1. monoclinic Rb₂SiTeSeS (C2/m): r2SCAN+rVV10 electron eff. mass (18° off the (100) normal) 0.72 m₀, electron effective mass along b 0.92 m₀, electron effective mass at 18° from the c axis 2.5 m₀
2. Sn3PS4Cl3 (R3): r2SCAN+rVV10 in-plane electron effective mass m*ab 4.4 m₀, effective electron mass in the c direction 0.32 m₀
3. Zn2VO3(PO4) (Cm): r²SCAN electron effective mass along b 5.3 m₀, me* at 22° from the ab-plane normal 6.0 m₀, electron effective mass along a direction 10° from [101̄] 9.6 m₀
4. GaCrS3 (Pnma): r²SCAN electron effective mass along b 2.5 m₀, conduction-band effective mass along a 4.8 m₀, effective electron mass in the c direction 5.1 m₀
5. VPO4·H2O (C2/c): r2SCAN+U electron mass 18° off the a-axis 2.6 m₀, electron effective mass along b 4.4 m₀, me* at 18° from the ab-plane normal 24 m₀
6. tetragonal SrGeF₄ (P4/nmm): r2SCAN+rVV10 in-plane electron effective mass m*ab 0.54 m₀, effective electron mass in the c direction 27 m₀
7. triclinic RbTlFe₂Br₈ (P1̄): r2SCAN+U+rVV10 conduction-band effective mass along a 3.5 m₀, me* at 3° from the ab-plane normal 42 m₀
8. tetragonal BaMn₂Sb₂ (I4/mmm): r2SCAN+rVV10 in-plane electron effective mass m*ab 0.27 m₀, effective electron mass in the c direction 0.97 m₀